Calculated properties

Calculations on cubic Cr3Zn (Pm-3n, No. 223) (double counting: fixed, bands: pbesol, kelvin: 600) with PBEsol+DMFT at 600 K with a fixed double counting yield a percentage of magnetic-ion-derived states at the poorer edge of the DMFT gap Eg, reported as 0 if Eg is zero or set by a wide band of 0.00 %.